DFT results

Crystal & System & Theory & Remark & Result \\
\hline
free-standing (100) slab of monoclinic (P21/c) Hf$_{0.5}$Zr$_{0.5}$O$_{2}$ with 6 cation layers & Hf/Zr in alternate layers, double-sided adsorption, 2 HF per side, cell area 27 Å² & one-shot HSE06 on r²SCAN+rVV10 orbitals and geometries & not checked against measurements; sensitive to the arrangement of H; the k-mesh can miss a band edge & IP (average of both sides) 8.69 eV; average electron affinity (EA) of the top and bottom surfaces 3.06 eV; calculated band gap (counting any surface states) 5.63 eV \\
free-standing (111) slab of monoclinic (P21/c) HfO$_{2}$ with 5 cation layers & -1.5% equibiaxial strain, adsorbate-free & one-shot HSE06 on r²SCAN+rVV10 orbitals and geometries & this method missed its lab check; the k-mesh can miss a band edge & ionisation energy I from bulk E$_{v}$ (mean of top and bottom faces) 8.28 eV \\